Computed values

Formula & Symmetry & Case & Functional & Remark & Strain perpendicular to the (0001) plane [%] \\
\hline
InN & - & +2.25% (0001) biaxial strain & DFT (r2SCAN) & - & -1.827 \\
CuSc5Se6S2 & R3m, rhombohedral & -1% (0001) biaxial strain & hybrid DFT (HSE06) & - & 0.879 \\
Sr2PtCu & P63/mmc & -3% biaxial strain in the (0001) plane & DFT (r2SCAN) & - & 1.706 \\
3R-TaS2 & R3m, rhombohedral & +0.5% (0001) biaxial strain & r2SCAN+D3(BJ) & - & -0.117 \\
Ni5Rh4Ru & P3m1, trigonal & +1.5% (0001) biaxial strain & DFT (r2SCAN) & - & -1.121 \\
Al3Sc9N2 & P-3m1, trigonal & -1.5% (0001) biaxial strain & DFT (r2SCAN) & - & 0.618 \\
Al2FeV3C2 & P3m1, trigonal & +2% (0001) biaxial strain & DFT (r2SCAN) & - & -1.334 \\
36H-SiC & - & -0.75% (0001) biaxial strain & hybrid DFT (HSE06) & - & 0.154 \\
TiSe2 & P63mc, hexagonal & -3% (0001) biaxial strain & r2SCAN+D3(BJ) & - & 1.685 \\
CuTiB & P-3m1, trigonal & +1.5% (0001) biaxial strain & DFT (r2SCAN) & - & -1.182 \\
Mg4Ge3Se5Te2 & R3m, rhombohedral & -1% (0001) biaxial strain & hybrid DFT (HSE06) & - & 0.731 \\
IrAg2CuAl4 & P3m1 & +1% biaxial strain in the (0001) plane & DFT (r2SCAN) & - & -0.813 \\
InAlSb2 & R3m & -2% biaxial strain in the (0001) plane & DFT (r2SCAN) & - & 1.121 \\
InB7P6As2 & P3m1, trigonal & +0.8% (0001) biaxial strain & r2SCAN+D3(BJ) & - & -0.097 \\
InPt2 & P63/mmc, hexagonal & -1% (0001) biaxial strain & DFT (r2SCAN) & - & 0.718 \\
Sb8Se9 & R-3m & -1% biaxial strain in the (0001) plane & r2SCAN+D3(BJ) & - & 1.380 \\
Al3In4Sb7 & R3m, rhombohedral & +1.5% (0001) biaxial strain & hybrid DFT (HSE06) & - & -0.775 \\
PbInTi4N2 & P-6m2, hexagonal & -3.6% (0001) biaxial strain & DFT (r2SCAN) & - & 3.531 \\
Sb4S3 & R-3m, rhombohedral & -0.5% (0001) biaxial strain & r2SCAN+D3(BJ) & - & 0.858 \\
MgIrSrBa & R3m, rhombohedral & -2.4% (0001) biaxial strain & DFT (r2SCAN) & - & 1.608 \\
Sb3Ga3N5As & P3m1, trigonal & -0.5% (0001) biaxial strain & r2SCAN+D3(BJ) & - & 0.267 \\
ilmenite-type MnGeO3 & R-3, rhombohedral & -1.5% (0001) biaxial strain & DFT (r2SCAN) & - & 1.267 \\
ReCl6 & P-31m, trigonal & -1% (0001) biaxial strain & r2SCAN+rVV10 & - & 0.277 \\
Pt2Se3 & R-3m, rhombohedral & -1% (0001) biaxial strain & r2SCAN+D3(BJ) & - & 1.574 \\
Cs2NaMnH6 & P-3m1 & +3% biaxial strain in the (0001) plane & DFT-PBEsol & - & 0.211 \\
CuAg7 & R-3m, rhombohedral & -1% (0001) biaxial strain & DFT (r2SCAN) & - & 0.905 \\
CdZnSn2Te4 & P3m1, trigonal & +1% (0001) biaxial strain & r2SCAN+rVV10 & - & -0.555 \\
Zn5CdSe4Te2 & P31m, trigonal & +1.6% (0001) biaxial strain & hybrid DFT (HSE06) & - & -0.945 \\
Cu2Al5 & R-3m & +1.6% biaxial strain in the (0001) plane & DFT (r2SCAN) & - & -0.994 \\
MoV2TaO6 & R3, rhombohedral & -1.6% (0001) biaxial strain & DFT (r2SCAN) & doubtful & 1.913 \\
Ni7Mo & P-6m2, hexagonal & -1% (0001) biaxial strain & DFT (r2SCAN) & - & 0.731 \\
FeBi2TiO6 & R-3, rhombohedral & +3% (0001) biaxial strain & DFT (r2SCAN) & - & -1.407 \\